DFT results

In4N3P in P3m1 by MACE-MPA-0 (machine-learned potential) => heat of formation 0.06 eV/atom
Rb2KInBr4 in P2/m, #10 by r2SCAN+rVV10+SOC => heat of formation -1.80 eV/atom
AlRu2B2 in P4/mbm, #127 by MACE-MPA-0 (machine-learned potential) (remark: doubtful: it relaxed to a cell whose proportions differ from the given one's by over 8%) => heat of formation -0.41 eV/atom
Ti5Cu3 in Im-3m by r2SCAN => heat of formation 0.03 eV/atom
Ta2TiSi3C6 in P3m1, #156 by HSE06 => heat of formation -0.06 eV/atom
Y3ScO6 in R-3, #148 by LDA => heat of formation -4.00 eV/atom
NaK3ZrSe4 in P-43m, #215 by r2SCAN => heat of formation -1.25 eV/atom
ZrAg2In in P4mm by r2SCAN => heat of formation -0.12 eV/atom
AlNbO4 in F-43m by r2SCAN => heat of formation -2.98 eV/atom
ordered Sr2Zn0.5Cd0.5PAs in Pm, #6 by r2SCAN => heat of formation -1.05 eV/atom
Cu4LiI5 in R-3m, #166 by r2SCAN => heat of formation -0.35 eV/atom
W3N in P6322 by r2SCAN+SOC => heat of formation -0.01 eV/atom